First-principles data

triclinic Cr3Mo3W6C7N5 (P1, triclinic), +1% isotropic strain within the (001) plane | r²SCAN | maximum first-shell W–neighbour separation r_max: 2.260 Å | perpendicular strain ε_⊥ along the (001) normal: -0.453 %
tetragonal Ag2SrS2 (I4_1/amd, tetragonal) | SevenNet-0 (machine-learned potential) | elastic constant C44: 12.00 GPa | isotropic Poisson ratio (VRH): 0.333 | longitudinal sound velocity v_l (polycrystalline): 3.315 km/s | polycrystalline transverse sound velocity: 1.661 km/s | Θ_D (elastic): 190.6 K
tetragonal Fe2NpSi2 (I4/mmm, tetragonal), +3% isotropic strain within the (001) plane | GGA-PBEsol | lowest Γ-point phonon frequency excluding acoustic modes (imaginary reported as negative): 97.71 cm^-1
tetragonal ordered GaAs0.75Sb0.25 (P-4m2, tetragonal), using the In4As3Sb cell parameters | r²SCAN | incompressibility: 19 GPa
Na2CdSiSeS3 (Cmc21) | r²SCAN | heat of formation: -1.03 eV atom⁻¹
SrAlBr6 (Fm-3m) | r²SCAN | atomic volume: 41.4 A^3/atom
Ca3Cu2O5 (Immm), -0.5% biaxial strain in the (010) plane | PBEsol+DMFT (remark: doubtful: the run may have ended in a false, metastable or unconverged electronic or spin state) | largest paramagnetic-state d-shell local moment at long times: 0.526 μ_B | largest equal-time local magnetic moment of any d shell: 0.862 μ_B | mass enhancement factor: 5.126
CO2-III (Cmce, orthorhombic), +1.2% [100] uniaxial strain | GLLB-SC | average electron effective mass: 0.76 m₀
trigonal Ga3B3As4Sb2 (P3m1, trigonal) | r2SCAN+D3(BJ) (remark: doubtful: it includes the strain energy of another functional's geometry) | heat of formation: -0.02 eV atom⁻¹
tetragonal Cu3Ta5 (P4/mmm, tetragonal) | AM05 | average DOS within approximately ±0.2 eV of the Fermi level: 0.740 states/eV per atom
trigonal NbZr2Se3Te3 (P3m1, trigonal) | r2SCAN+rVV10 | atomic volume: 26.9 A^3/atom
cubic InSn3N (Pm-3m, cubic) | MS2 (remark: doubtful: it includes the strain energy of another functional's geometry) | heat of formation: 0.40 eV atom⁻¹
cubic Tl3PoF (Pm-3m, cubic) | GGA-PBEsol | atomic volume: 28.4 A^3/atom
orthorhombic NiV (Pmma, orthorhombic) | r2SCAN+rVV10 | average DOS within approximately ±0.4 eV of the Fermi level: 0.904 states/eV per atom | total energy with respect to the CsCl structure type: -136.7 meV atom⁻¹
CsHgAlP2 (C2/m) | GGA-PBEsol | atomic volume: 27.9 A^3/atom
α-Fe, -2.4% strain along [111], no Poisson relaxation | GGA-PBEsol | average DOS within approximately ±0.2 eV of the Fermi level: 0.941 states/eV per atom | average Fermi velocity: 4.268 10⁵ m/s | spin polarization P close to the Fermi level: 41.46 % | maximum site-projected spin moment: 2.041 μ_B | MAE (positive for easy axis): -0.008 meV atom⁻¹ | K_u: -0.125 MJ/m³; vs expt.: unstrained Fe (bcc, Im-3m): ordered moment = 2.2 μB (for Fe, 0 K, neutron diffraction), magnetic anisotropy constant = 0.0481 MJ/m³ (298 K, K1)
tetragonal AlMo6Si (P4/mmm, tetragonal) | GGA-PBEsol | atomic volume: 14.9 A^3/atom
Mg4MnCd3S4Te4 (Cm) | HSE | calculated band gap E_g: 2.24 eV
orthorhombic Sn3Pb4S7 (Imm2, orthorhombic), -4.5% strain along [100], no Poisson relaxation | PET-OMat-S (machine-learned potential) | E_strained − E_unstrained: 15.40 meV atom⁻¹ | uniaxial stress (+ tensile, − compressive): -4.294 GPa
rhombohedral In2AgAu2Co (R3m, rhombohedral), using the PdAu2AgIn2 cell parameters | r²SCAN | total magnetic moment per atom: 0.32 Bohr magnetons per atom
trigonal Ni3Pd3Co4 (P3m1, trigonal), +1% [11-20] uniaxial strain | HISS | total magnetic moment per atom: 1.22 Bohr magnetons per atom
hexagonal WC (P-6m2), +2.4% uniaxial strain along [1-100], other dimensions held | r2SCAN+SOC | calculated band gap E_g: 0.00 eV; vs expt.: unstrained WC (P-6m2): band gap = 0 eV (a metal, no gap)
CsRbMgI4 (Cmcm) | TASK | calculated band gap E_g: 4.89 eV
orthorhombic ZnSc3S (Cmcm, orthorhombic) | MACE-MPA-0 (machine-learned potential) | Hill shear modulus: 35.85 GPa | Young's modulus E in the Hill approximation: 92.52 GPa | isotropic Poisson ratio (VRH): 0.290 | longitudinal sound velocity v_l (polycrystalline): 5.657 km/s | polycrystalline transverse sound velocity: 3.075 km/s | Θ_D (elastic): 374.1 K